Computed values

crystal  symmetry  method  energy relative to the I4̄2d phase [meV per atom]
copper indium selenide (CuInSe₂)  P4̄m2  N12  3.18